formula, space group, method, result
Sr3RhAu, P2_1/c, r²SCAN, n(Rh 4d) per atom summed over filled states 9.0; Rh 4d-band center vs. E_F (occupied states) -1.49 eV; n(Au 5d) per atom summed over filled states 9.9; Au 5d-band center vs. E_F (occupied states) -4.66 eV
Gd(CN2)Cl, P2_1/m, r²SCAN, n(Gd 5d) per atom summed over filled states 1.3; band center ε_5d − E_VBM of occupied Gd states -3.44 eV; n(Gd 4f) per atom summed over filled states 7.1; band center ε_4f − E_VBM of occupied Gd states -3.82 eV; n(C 2p) per atom summed over filled states 1.9; band center ε_2p − E_VBM of occupied C states -4.75 eV
BaSrAg2, Fm-3m, r²SCAN, n(Ba 5p) per atom summed over filled states 6.0; Ba 5p-band center vs. E_F (occupied states) -14.11 eV; n(Ag 4d) per atom summed over filled states 9.9; Ag 4d-band center vs. E_F (occupied states) -4.86 eV
Hf2CoPdCu2Al2, P-4m2, r²SCAN, n(Cu 3d) per atom summed over filled states 9.7; Cu 3d-band center vs. E_F (occupied states) -3.65 eV; n(Al 3p) per atom summed over filled states 2.6; Al 3p-band center vs. E_F (occupied states) -3.28 eV
C5H8ClN5O6, P-1, r2SCAN+rVV10, n(C 2p) per atom summed over filled states 2.1; band center ε_2p − E_VBM of occupied C states -6.58 eV; n(H 1s) per atom summed over filled states 0.5; band center ε_1s − E_VBM of occupied H states -8.49 eV; n(O 2p) per atom summed over filled states 4.7; band center ε_2p − E_VBM of occupied O states -4.23 eV
VMn2NiP2, Pmc2_1, r²SCAN, n(P 3p) per atom summed over filled states 3.9; P 3p-band center vs. E_F (occupied states) -5.33 eV
Sc3Rh7P4, C2/m, r²SCAN, n(Sc 3d) per atom summed over filled states 1.8; Sc 3d-band center vs. E_F (occupied states) -2.73 eV; n(Rh 4d) per atom summed over filled states 8.2; Rh 4d-band center vs. E_F (occupied states) -3.22 eV; n(P 3p) per atom summed over filled states 3.6; P 3p-band center vs. E_F (occupied states) -5.29 eV
Ba2Ga2Ge2As, C2/m, r²SCAN, n(Ba 5p) per atom summed over filled states 5.9; Ba 5p-band center vs. E_F (occupied states) -14.12 eV; n(Ga 4s) per atom summed over filled states 1.3; Ga 4s-band center vs. E_F (occupied states) -6.41 eV; n(Ga 4p) per atom summed over filled states 2.1; n(Ge 4s) per atom summed over filled states 1.4
CoIn2Se4, I-42m, r2SCAN+rVV10, n(Co 3d) per atom summed over filled states 7.4; band center ε_3d − E_VBM of occupied Co states -2.21 eV; n(In 5s) per atom summed over filled states 1.0; band center ε_5s − E_VBM of occupied In states -5.94 eV; n(In 5p) per atom summed over filled states 1.6; n(Se 4p) per atom summed over filled states 4.6
ZrFeZn2, Cmcm, r²SCAN, n(Zr 4d) per atom summed over filled states 3.5; Zr 4d-band center vs. E_F (occupied states) -1.81 eV; n(Fe 3d) per atom summed over filled states 6.8; Fe 3d-band center vs. E_F (occupied states) -2.52 eV; n(Zn 3d) per atom summed over filled states 9.9; Zn 3d-band center vs. E_F (occupied states) -7.36 eV
K2Cr2HAsO10, P3_221, r²SCAN, n(As 4s) per atom summed over filled states 0.5; band center ε_4s − E_VBM of occupied As states -8.98 eV; n(As 4p) per atom summed over filled states 1.2; band center ε_4p − E_VBM of occupied As states -4.92 eV; n(O 2p) per atom summed over filled states 4.7; band center ε_2p − E_VBM of occupied O states -2.02 eV
La2MgSn8, P4/mmm, r²SCAN, n(Sn 5p) per atom summed over filled states 2.5; Sn 5p-band center vs. E_F (occupied states) -2.66 eV
Ba2Ca2P2S, I4/mmm, r2SCAN+rVV10, n(Ba 5p) per atom summed over filled states 6.0; band center ε_5p − E_VBM of occupied Ba states -13.53 eV; n(P 3p) per atom summed over filled states 4.9; band center ε_3p − E_VBM of occupied P states -0.96 eV; n(S 3p) per atom summed over filled states 5.4; band center ε_3p − E_VBM of occupied S states -3.68 eV
Ba2IrAu, P2_1/m, r²SCAN, n(Ba 5p) per atom summed over filled states 6.0; Ba 5p-band center vs. E_F (occupied states) -14.12 eV; n(Ir 5d) per atom summed over filled states 8.3; Ir 5d-band center vs. E_F (occupied states) -2.55 eV; n(Au 5d) per atom summed over filled states 9.8; Au 5d-band center vs. E_F (occupied states) -4.69 eV
NaMgGa(SO4)3, R3c, r²SCAN, n(O 2p) per atom summed over filled states 4.9; band center ε_2p − E_VBM of occupied O states -3.10 eV
Sc3Zn3N, Fd-3m, r²SCAN, n(Sc 3d) per atom summed over filled states 1.9; Sc 3d-band center vs. E_F (occupied states) -1.96 eV; n(Zn 3d) per atom summed over filled states 9.9; Zn 3d-band center vs. E_F (occupied states) -7.28 eV; n(N 2p) per atom summed over filled states 4.3; N 2p-band center vs. E_F (occupied states) -4.00 eV